Simulation summary

| crystal | symmetry | functional | remark | formation enthalpy [eV/atom] |
|---|---|---|---|---|
| Cd6Si2NF | Fm-3m, No. 225 | HSE06 | doubtful: it includes the strain energy of another functional's geometry | 0.3 |
| Rh5Ru5Cr2 | Pmmm, No. 47 | PBEsol | - | 0.0 |
| Si13C | Imm2, No. 44 | PBEsol | - | 0.1 |
| BiSb2Te3 | P-3m1, No. 164 | MACE-MPA-0 (machine-learned potential) | doubtful: it includes the strain energy of another functional's geometry | -0.2 |